First-principles data

1. one Nb atom on suspended single-layer 1H-WSe$_{2}$ with a vacancy cluster of one W plus its six nearest-neighbour Se atoms: r2SCAN+rVV10 (remark: not checked against measurements; the top is a crossing of two electronic states; the empty opening is metastable; leaving the opening costs more) out-of-plane migration barrier through the layer from the landing site 0.55 eV
2. one Y atom on free-standing graphene with a six-atom hole (one ring) whose 6 rim atoms each carry one F: r2SCAN+rVV10 (remark: not checked against measurements; a trap on the path costs more to leave; leaving the opening costs more) out-of-plane migration barrier through the layer from the landing site 0.29 eV
3. one Cs atom on suspended single-layer 1H-MoSe$_{2}$ containing one Mo vacancy: HSE06+rVV10 on r2SCAN+rVV10 geometries (remark: not checked against measurements; assumes that the spin changes freely) out-of-plane migration barrier through the layer from the landing site 4.28 eV
4. one Se atom on free-standing graphene with a trivacancy: HSE06-D3(BJ) on r2SCAN+rVV10 geometries (remark: r2SCAN+rVV10 missed the one such barrier measured; bonds of the sheet break open; only between two bound sites, not for getting free; assumes that the spin changes freely; partly strain, at r2SCAN+rVV10's lattice constant) sheet-crossing barrier E$_{b}$ referenced to the landing site 1.01 eV
5. single Sr adatom on suspended monolayer 1H (trigonal prismatic) MoS$_{2}$ with one Mo site occupied by Re: HSE06+rVV10 on r2SCAN+rVV10 geometries (remark: not checked against measurements) out-of-plane migration barrier through the layer from the landing site 7.32 eV